Simulation summary

When a neutral Al self-interstitial in YGa4Al [Pmma] (calculated in a cell of 48 atoms) is calculated with DFT (PBEsol), the largest displacement of a host atom is 0.768 Å.
When HfGeO4 (hafnium germanate) [Cmmm] is calculated with HSE06@PBE, the calculated minimum vertical band gap is 3.440 eV.
We ran DFT (PBEsol) on Ti3Ir2NiInAl2 [Amm2] and found that its ΔH_f is -0.7 eV/atom.
When Ga3AlSb2As2 [Amm2] is calculated with r2SCAN meta-GGA, the CBM effective mass is 0.04 m0.
We ran GFN1-xTB (tight binding) on InGa2Al2P5 [I-4m2] and found that its K_0 is 71 GPa.
When Pt substituting for Ti in tetragonal PbTiO3 [P4mm] (1 in 6) is calculated with PET-OMAD-S+D3(BJ) (machine-learned potential), the energy of substitution is 8.3 eV.
When the Mo5Ag(100) surface [C2/m] (7.7 Å thick film) is calculated with DFT (PBEsol), the vacuum work function is 4.1 eV.
When neutral As on the Sc site (next to 2 As, 1 S and 3 Te) in Sc8As3Te4S [R-3m] (calculated in a cell of 32 atoms) is calculated with HSE06 hybrid DFT, the electronic density of states near the Fermi level (within about 0.4 eV) is 0.337 states/eV per atom.
When a substitutional In impurity at the Bi site in Pt2BiTe3 [P-3m1] (1 of 6 replaced) is calculated with DFT (PBEsol), the energy of substitution is -0.2 eV.
When KSmS2 [R-3m] is calculated with HSE06 hybrid DFT, the total magnetic moment per atom is 1.2 Bohr magnetons per atom.
When a neutral missing S atom (site 3 of 5) in Mo4S5SeTe2 [Pm] (24-atom cell, chemical potentials of the pure elements) is calculated with r2SCAN+D3(BJ), the formation enthalpy is 3.8 eV.
When Ge substituting for Si (next to 3 Mo and 3 Ti) in Ti5MoC4Si2 [P3m1] (1 in 8) is calculated with DFT (PBEsol), the electronic density of states near the Fermi level (within about 0.4 eV) is 0.321 states/eV per atom.
We ran HSE06 hybrid DFT on a neutral missing F atom (site 1 of 3) in PtInF6 [P-1] (32-atom cell, chemical potentials of the pure elements) (remark: doubtful: it includes the strain energy of another functional's geometry) and found that its formation enthalpy is 1.5 eV.
We ran vdW-DF3-opt1 on a substitutional Pb impurity at the Al site (next to 1 Al and 11 Cu) in Cu8Al3 [C2/m] (Pb doping level: 16.7%) and found that its electronic density of states near the Fermi level (within about 0.4 eV) is 0.273 states/eV per atom.
When a substitutional Li impurity at the Mg site (14-fold site) in Mg8YZn4 [I4/mmm] (1 of 32 replaced) is calculated with HSE06 hybrid DFT, the electronic density of states near the Fermi level (within about 0.4 eV) is 0.295 states/eV per atom.
When a substitutional As impurity at the S site (site 3 of 3) in Y3NiAlS7 [P6_3] (1 of 14 replaced) is calculated with PBEsol+DMFT, the maximum dynamically screened moment of a d shell in the paramagnetic state is 1.551 μB and the largest instantaneous d-shell magnetic moment is 1.719 μB.